[r²SCAN+rVV10] H/Si(110) surface, H-covered everywhere but the reaction site, reaction NH3(g) → NH2* + H* (dissociative adsorption) at two top atoms that face each other across a trough (bare Si and bare Si), 1.25 nm² surface cell: bond distance of the new N-Si bond in the product state = 1.73 Å, bond distance of the new H-Si bond in the product state = 1.49 Å